With rVV10, we obtain for C<sub>3</sub>H<sub>5</sub>ClN<sub>2</sub>Se [P2<sub>1</sub>/c, No. 14] a mean electron mass of 2.73 electron masses. With r2SCAN, we obtain for Li<sub>2</sub>ZnGeO<sub>4</sub> [I-42m, No. 121] a mean electron mass of 0.39 electron masses. With v2-sregTM, we obtain for BaSr<sub>2</sub>MgSb<sub>2</sub>O [I4mm, No. 107] a mean electron mass of 0.15 electron masses. Calculations on ordered SrSe<sub>0.25</sub>Te<sub>0.75</sub> [Cmmm, No. 65] (+2.4% strain along [100], no Poisson relaxation) with MVS (remark: doubtful) yield a mean electron mass of 0.37 electron masses. Calculations on Cd5Pb3S7Te [Cm] with r2SCAN yield a mean electron mass of 0.48 electron masses. With HSE06, we obtain for Na<sub>2</sub>TlInI<sub>4</sub> [Imma, No. 74] a mean electron mass of 0.45 electron masses. With HISS+SOC, we obtain for IBrCl<sub>2</sub> [P-1, No. 2] a mean electron mass of 0.61 electron masses. Calculations on Cu2ZnHfS4 [Pmn21] with HSE06 yield a mean electron mass of 1.05 electron masses. With r²SCAN+rVV10, we obtain for In<sub>2</sub>ZrBr<sub>6</sub> [R-3, No. 148] (remark: doubtful: the result may have an error that comes from the set-up or the analysis) a mean electron mass of 1.80 electron masses. Calculations on SrMoWS6 [C2/c] with PBEsol yield a mean electron mass of 0.42 electron masses. With optB88-vdW, we obtain for Ta<sub>2</sub>MoO<sub>8</sub> [Cmm2, No. 35] (at a pressure of 15 GPa) a mean electron mass of 0.55 electron masses. With rVV10, we obtain for C<sub>5</sub>H<sub>10</sub>N<sub>2</sub>S<sub>2</sub> [C2/c, No. 15] a mean electron mass of 2.79 electron masses. With r²SCAN+rVV10, we obtain for TiRuFeGe [F-43m, No. 216] (remark: doubtful) a mean electron mass of 1.29 electron masses. Calculations on Na2ScAsSe2S2 [P2/m] with PBEsol yield a mean electron mass of 0.26 electron masses. With r²SCAN+D3(BJ), we obtain for C<sub>9</sub>H<sub>8</sub>BrNTe [P-1, No. 2] a mean electron mass of 1.64 electron masses. Calculations on 36H-SiC ((0001) biaxial strain, ε = -2.25%) with r²SCAN+D3(BJ) yield a mean electron mass of 0.53 electron masses. Measurements on unstrained SiC (phase not stated) find an electron mass of 0.6 m_e (mean value).